Calculated properties

We ran PBEsol+DMFT on Al<sub>2</sub>CoMnPt<sub>2</sub>Ti<sub>2</sub> (P-4m2, tetragonal) and found that its largest persistent d-electron local moment in the paramagnet is 0.756 Bohr magnetons, its largest instantaneous d-shell moment m<sub>inst</sub> is 1.809 Bohr magnetons and its quasiparticle mass renormalisation is 1.841.
We ran PBEsol+DMFT on Fe<sub>2</sub>MgO<sub>9</sub>Sr<sub>3</sub> (P-3m1, trigonal) (-4.5% biaxial strain parallel to (0001), zero out-of-plane strain) and found that its largest persistent d-electron local moment in the paramagnet is 2.767 Bohr magnetons and its largest instantaneous d-shell moment m<sub>inst</sub> is 3.044 Bohr magnetons.
When BMnW (P4/mbm, tetragonal) (fixed MoWB cell) is calculated with PBEsol+DMFT, the largest persistent d-electron local moment in the paramagnet is 1.347 Bohr magnetons, the largest instantaneous d-shell moment m<sub>inst</sub> is 2.402 Bohr magnetons and the quasiparticle mass renormalisation is 2.336.
When CdGaMgTi (Pmmm, orthorhombic) is calculated with PBEsol+DMFT, the largest persistent d-electron local moment in the paramagnet is 0.355 Bohr magnetons, the largest instantaneous d-shell moment m<sub>inst</sub> is 1.771 Bohr magnetons and the quasiparticle mass renormalisation is 1.335.
When GeMnRhRu (F-43m, cubic) (-2% biaxial strain parallel to (001)) is calculated with PBEsol+DMFT, the largest persistent d-electron local moment in the paramagnet is 3.607 Bohr magnetons and the largest instantaneous d-shell moment m<sub>inst</sub> is 3.763 Bohr magnetons.
When Co<sub>2</sub>F<sub>6</sub>Pb (P-31m, trigonal) is calculated with PBEsol+DMFT, the largest persistent d-electron local moment in the paramagnet is 2.927 Bohr magnetons and the largest instantaneous d-shell moment m<sub>inst</sub> is 2.939 Bohr magnetons.
When CdGeMn (P4/nmm, tetragonal) is calculated with PBEsol+DMFT, the largest persistent d-electron local moment in the paramagnet is 3.119 Bohr magnetons and the largest instantaneous d-shell moment m<sub>inst</sub> is 3.364 Bohr magnetons.
We ran PBEsol+DMFT on CoNi<sub>2</sub>Pd (P4/mmm, tetragonal) (-2% biaxial strain parallel to (001)) and found that its largest persistent d-electron local moment in the paramagnet is 1.286 Bohr magnetons, its largest instantaneous d-shell moment m<sub>inst</sub> is 1.767 Bohr magnetons and its quasiparticle mass renormalisation is 2.712.